Calculated properties

With vdW-DF3-opt1, we obtain for ordered Ta2W0.5Mo0.5 (space group P4/mmm) a V/N of 17 A^3/atom.
With HSEsol, we obtain for W6GeSi2 (space group P-62m) a V/N of 15 A^3/atom.